Calculated properties

- 4H-silicon carbide in P63mc, no. 186, V_Si-F_i complex, Si_k site, net magnetic moment 2 μB when the charge is -1 and 1 μB when it is -2: HISS + one-dimensional multiphonon theory with HSE06 coupling (remark: the spin is unsure; from an extrapolated curve; such values missed their lab check badly, and real capture can be far faster) direct non-radiative multiphonon capture cross-section for electrons at room temperature, defect initially in charge state -1 1.3e-18 cm²